First-principles data

| crystal | symmetry | case | method | remark | result |
|---|---|---|---|---|---|
| ordered Sn0.8Ge0.2S0.8Se1.2 | No. 8 | sheet, thickness of 2 layers | MS0 | - | calculated minimum direct band gap 0.898 eV |
| F6 Ir1 Zn1 | No. 148 | antimony-on-iridium substitution (SbIr), substituted fraction x = 1/4 | r²SCANh | - | calculated max. energy gap near EF 1.540 eV; calculated HOMO-LUMO energy gap ΔEHL 0.196 eV; net spin magnetization integrated over the cell 2 μ_B; largest atomic spin magnetic moment 0.512 μ_B |
| Ag2 Au1 In1 | No. 164 | - | HSE06 | doubtful | density of electronic states g(E) within roughly 0.4 eV on either side of the Fermi level 0.233 states/eV per atom |
| Au13Ag3 | Amm2 | neutral Au vacancy (site 1 of 7), 32-atom cell | MS0 | - | density of electronic states g(E) within roughly 0.4 eV on either side of the Fermi level 0.275 states/eV per atom |
| Li2HgHF6 | C2/m | - | r²SCAN+SOC | doubtful: it includes the strain energy of another functional's geometry | E_f -2.12 eV atom⁻¹ |
| NaIn2I3 | Immm | (001) surface, 14.3 Å film | LDA | - | calculated energy band gap 1.54 eV |
| MoOCl3 | C2 | neutral O vacancy, 30-atom cell, from the pure elements | r²SCAN+rVV10 | - | defect formation enthalpy ΔHf 3.51 eV |
| Nb1 S8 Ta2 W1 | No. 156 | vanadium-on-tantalum substitution (site 2 of 2), substituted fraction x = 1/6 | HSE06 | - | electron spin polarization in an energy window around EF -25.84 %; net spin magnetization integrated over the cell 3.282 μ_B; largest atomic spin magnetic moment 1.760 μ_B |